Computed values

the PtNiAl$_2$(110) surface (space group P4/mmm, No. 123) (6.3 Å thick) was studied in DFT (PBEsol), where its specific surface energy equals 1.48 J m-2.